compound & system & theory & remark & result \\
\hline
bare rutile SnO2(110) & ordered monolayer of the phosphonic acid C6H7O3P (R-PO(OH)2 → RPO3H* + H*, R = phenyl, H* on a surface anion) & optB88-vdW on rev-vdW-DF2 geometries & not checked against measurements; sensitive to the slab's thickness; a small difference, which magnifies errors; at one density or more, not every molecule is bonded to the surface; at one density or more, protons moved, so the layer isn't quite the equation's product; at one density or more, a proton has passed between the heads, so the equation gives their average form & reaction energy per additional molecule as coverage goes from 3.11 to 4.66 nm⁻² (negative if favourable) -1.5 eV \\
clean Ta(110) & ordered monolayer of the carboxylic acid C7HF5O2 (R-COOH → RCOO* + ½ H2, R = pentafluorophenyl) & optB88-vdW on rev-vdW-DF2 geometries & not checked against measurements; a small difference, which magnifies errors; at one density or more, a carboxylate has bent over, and binds through its carbon too & reaction energy per additional molecule as coverage goes from 3.26 to 3.72 nm⁻² (negative if favourable) -2.1 eV; reaction energy per additional molecule as coverage goes from 3.72 to 4.35 nm⁻² (negative if favourable) -3.5 eV \\
bare Ru(10-10) & ordered monolayer of the amine C4H11N (R-NH2 → RNH2*, R = butyl) & BEEF-vdW on rev-vdW-DF2 geometries & not checked against measurements; a small difference, which magnifies errors & reaction energy per additional molecule as coverage goes from 3.49 to 4.36 nm⁻² (negative if favourable) -0.5 eV \\
clean rutile GeO$_{2}$(110) & ordered monolayer of the amine C4H11N (R-NH2 → RNH2*, R = butyl) & rev-vdW-DF2 & not checked against measurements; sensitive to the slab's thickness; a small difference, which magnifies errors & reaction energy per additional molecule as coverage goes from 2.80 to 3.74 nm⁻² (negative if favourable) -0.9 eV \\
bare GaN(10-10) & ordered monolayer of the carboxylic acid C19H38O2 (R-COOH → RCOO* + H*, R = octadecyl, H* on a surface anion) & rev-vdW-DF2 & not checked against measurements; a small difference, which magnifies errors & reaction energy per additional molecule as coverage goes from 2.43 to 3.04 nm⁻² (negative if favourable) -5.1 eV; reaction energy per additional molecule as coverage goes from 3.04 to 4.06 nm⁻² (negative if favourable) -3.5 eV \\
clean Cu(110) & ordered monolayer of the thiol C18H38S (R-SH → RS* + ½ H2, R = octadecyl) & rev-vdW-DF2 & not checked against measurements; without the metal adatoms that real thiolates bind; a thicker slab binds a little more weakly; a small difference, which magnifies errors & reaction energy per additional molecule as coverage goes from 3.72 to 4.46 nm⁻² (negative if favourable) -3.0 eV; reaction energy per additional molecule as coverage goes from 4.46 to 5.58 nm⁻² (negative if favourable) -2.4 eV \\
bare wurtzite ZnO(10$\bar{1}$0) & ordered monolayer of the alcohol C18H38O (R-OH → RO* + H*, R = octadecyl, H* on a surface anion) & r2SCAN+rVV10 on rev-vdW-DF2 geometries & not checked against measurements; a small difference, which magnifies errors; at one density or more, protons moved, so the layer isn't quite the equation's product & reaction energy per additional molecule as coverage goes from 2.98 to 3.98 nm⁻² (negative if favourable) -3.0 eV; reaction energy per additional molecule as coverage goes from 3.98 to 4.47 nm⁻² (negative if favourable) -3.3 eV \\
pristine (010) surface of β-Ga$_{2}$O$_{3}$ & ordered monolayer of the alcohol C18H38O (R-OH → RO* + H*, R = octadecyl, H* on a surface anion) & rev-vdW-DF2 & not checked against measurements; the uncoated surface has a lower, rebuilt form; a small difference, which magnifies errors; at one density or more, includes a rearrangement of the surface & reaction energy per additional molecule as coverage goes from 1.46 to 2.91 nm⁻² (negative if favourable) -2.8 eV \\
bare Al(111) & ordered monolayer of the phosphonic acid C18H39O3P (R-PO(OH)2 → RPO3H* + ½ H2, R = octadecyl) & rev-vdW-DF2 & not checked against measurements; a thicker slab binds a little more weakly; a small difference, which magnifies errors & reaction energy per additional molecule as coverage goes from 3.63 to 4.15 nm⁻² (negative if favourable) -3.2 eV; reaction energy per additional molecule as coverage goes from 4.15 to 4.84 nm⁻² (negative if favourable) -3.8 eV \\
clean Pt(111) & ordered monolayer of the phosphonic acid C18H39O3P (R-PO(OH)2 → RPO3H* + ½ H2, R = octadecyl) & r2SCAN+rVV10 on rev-vdW-DF2 geometries & not checked against measurements; a small difference, which magnifies errors; at one density or more, includes a rearrangement of the surface & reaction energy per additional molecule as coverage goes from 4.28 to 5.00 nm⁻² (negative if favourable) -3.0 eV \\
clean rutile TiO$_{2}$(110) & ordered monolayer of the amine C18H39N (R-NH2 → RNH2*, R = octadecyl) & rev-vdW-DF2 & not checked against measurements; sensitive to the slab's thickness; a small difference, which magnifies errors & reaction energy per additional molecule as coverage goes from 2.61 to 3.49 nm⁻² (negative if favourable) -2.1 eV \\
clean Ti(0001) & ordered monolayer of the phosphonic acid C18H39O3P (R-PO(OH)2 → RPO3H* + ½ H2, R = octadecyl) & BEEF-vdW on rev-vdW-DF2 geometries & not checked against measurements; r2SCAN+rVV10's magnetism here may be an artefact; a small difference, which magnifies errors; at one density or more, a packing that reacted further is lower, so the layer may not last; at one density or more, without spin, though the layer may be magnetic; at one density or more, a packing with broken molecules is lower, so the layer may not last & reaction energy per additional molecule as coverage goes from 3.37 to 3.85 nm⁻² (negative if favourable) -1.6 eV \\
bare TiN(100) & ordered monolayer of the carboxylic acid C7HF5O2 (R-COOH → RCOO* + ½ H2, R = pentafluorophenyl) & r2SCAN+rVV10 on rev-vdW-DF2 geometries & not checked against measurements; a small difference, which magnifies errors & reaction energy per additional molecule as coverage goes from 2.80 to 3.20 nm⁻² (negative if favourable) -3.6 eV; reaction energy per additional molecule as coverage goes from 3.20 to 3.74 nm⁻² (negative if favourable) -3.4 eV \\
clean Ir(111) & ordered monolayer of the carboxylic acid C7H5F9O2 (R-COOH → RCOO* + ½ H2, R = 1H,1H,2H,2H-perfluorohexyl) & BEEF-vdW on rev-vdW-DF2 geometries & not checked against measurements; a thicker slab probably binds a little more strongly; a small difference, which magnifies errors & reaction energy per additional molecule as coverage goes from 2.24 to 2.62 nm⁻² (negative if favourable) -1.1 eV; reaction energy per additional molecule as coverage goes from 2.62 to 3.14 nm⁻² (negative if favourable) -1.0 eV \\
bare tetragonal SrTiO3(001), SrO-ended & ordered monolayer of the amine C12H27N (R-NH2 → RNH2*, R = dodecyl) & BEEF-vdW on rev-vdW-DF2 geometries & not checked against measurements; a small difference, which magnifies errors & reaction energy per additional molecule as coverage goes from 3.30 to 4.95 nm⁻² (negative if favourable) -1.3 eV \\